HfCo₂PdSi₄ in Pm, No. 6 by GGA-PBE -> lattice parameter a 6.000 Å, b-axis lattice constant 2.991 Å, c-axis length 6.421 Å, mass per unit volume 7.637 g/cm^3, average nearest-neighbor distance ⟨dNN⟩ 2.384 Å, β (conventional cell) 103.6 degrees
Pb3Ti2SnO9 in Pm by MACE-MPA-0 (machine-learned potential) -> volume per atom 14.7 Å^3/atom
Ni₃Cu in I4/mmm, No. 139 by BLYP -> density of states within about 0.2 eV of the Fermi energy 1.249 states/eV per atom, average electron speed at the Fermi level 2.127 10⁵ m/s, spin polarisation of the electronic states near the Fermi level -68.38 %, largest local spin magnetic moment μ_spin 0.521 μB
Nb₂Al₂CN₃ in Cmmm, No. 65 by r²SCAN -> density of states within about 0.2 eV of the Fermi energy 0.242 states/eV per atom
δ-AuSn in P6₃/mmc, No. 194 by GGA-PBEsol -> lattice parameter a 4.334 Å, c-axis length 5.531 Å, mass per unit volume 11.65 g/cm^3, average nearest-neighbor distance ⟨dNN⟩ 2.812 Å [measured: a = 4.32 Å (NiAs type), density = 11.833 g/cm³ (287.8 K, specific gravity of alloy at this composition)]
W₄S₃Se₄Te in Cm, No. 8 by r²SCAN+D3(BJ) (remark: doubtful) -> CBM effective mass 0.44 m_0
Mg2PI in R3m by GW (G₀W₀@PBE) -> computed electronic band gap 2.16 eV
WMoSTe₂Se in Pmn2₁, No. 31, under biaxial strain of +2.4% in the (010) plane by MACE-MPA-0+D3(BJ) (machine-learned potential) -> volume per atom 22.6 Å^3/atom
ordered Sn₀.₂₅Ge₀.₇₅ in P6₃mc, No. 186, under biaxial strain of +1% in the (0001) plane by GGA-PBE (remark: without LO-TO splitting) -> ω_max(Γ) 245 cm⁻¹
Co₅AgNi₄ in P3m1, No. 156 by PET-OMat-S (machine-learned potential) -> volume per atom 11.6 Å^3/atom
IrCo in R-3m, No. 166 by GGA-PBE -> computed electronic band gap 0.00 eV
RuCo₃Si₈ in R-3m, No. 166, P = 7.5 GPa by AM05 -> density of states within about 0.4 eV of the Fermi energy 0.340 states/eV per atom
C in R-3m, -0.5% uniaxial strain along [11-20] by LDA -> lowest optical phonon frequency at Γ (imaginary shown as negative) 23.57 cm⁻¹
YMn2Al3 in P6/mmm by LDA -> net spin moment 0.71 Bohr magnetons per atom
ZnSnS₂ in P-6m2, No. 187 by HSE06@PBE -> computed electronic band gap 1.36 eV
K2BrI in P4/mmm, +4.5% shear strain between [100] and [001] by GGA-PBE -> average nearest-neighbor distance ⟨dNN⟩ 3.542 Å, minimum distance from I to its nearest neighbors 3.666 Å, first-shell I bond distance (max.) 3.720 Å
SnMoS₄ in P-6m2, No. 187, under biaxial strain of -2% in the (0001) plane by PBE+D3(BJ) (remark: without LO-TO splitting) -> ω_max(Γ) 439 cm⁻¹
Ba3W2O9 in R-3c by HSE06@PBE -> computed direct gap Eg,dir 5.309 eV
W₃MoGeSi₇ in Imm2, No. 44, +2.4% biaxial strain parallel to (001), zero out-of-plane strain by GGA-PBEsol (remark: doubtful) -> energy relative to the unstrained structure 24.82 meV atom⁻¹
germanium selenide in Ibam, No. 72 by rev-vdW-DF2 -> mass per unit volume 5.166 g/cm^3, average nearest-neighbor distance ⟨dNN⟩ 2.580 Å, lattice parameter a 8.748 Å, b-axis lattice constant 11.58 Å, c-axis length 3.849 Å, closest interatomic contact involving germanium 2.580 Å [measured: GeSe (orthorhombic, Pnma): density = 5.6 g/cm³ (298 K)]
B₂PN, 2D sheet, -1.6% uniaxial strain along the shortest lattice vector by GGA-PBEsol (remark: doubtful: the differences between the cells may be largely numerical noise or rounding) -> CBM effective mass 0.55 m_0
Fe₆PtNi₅ in P4/mmm, No. 123 by EAM (force field) -> lowest optical phonon frequency at Γ (imaginary shown as negative) 46.38 cm⁻¹
CdGeSe₂ in P4mm, No. 99 by LDA (remark: doubtful: it includes the strain energy of another functional's geometry) -> formation energy per atom -0.02 eV per atom
BaCaZr₂O₆ in Cmmm, No. 65 by r²SCAN+D3(BJ) -> relative energy E_rel (reference: Imm2 structure) 36.81 meV atom⁻¹